Computed values

WN (space group Pm-3m), Si impurity, chemical-potential range limited by precipitation of the pure elements or by vacancies forming spontaneously, without other compounds as competing phases by DFT-r2SCAN (remark: not checked against measurements; this route is in doubt) => activation energy for interstitial diffusion at equilibrium under W-rich conditions, referenced to the most stable site 7.11 eV, activation energy for interstitial diffusion at equilibrium under N-rich conditions, referenced to the most stable site 7.11 eV